Simulation summary

PBEsol predicts that the Cl adatom on the (111) surface of Cu (Fm-3m) ((557) vicinal, no reconstruction, ⟨110⟩/{100} steps, terrace width 12.4 Å, Cl at step sites 7.6 Å apart along the edge, coordination: 2 Cu_edge + 1 Cu_terrace) (remark: not checked against measurements) has an energy relative to the most stable terrace site of -0.29 eV.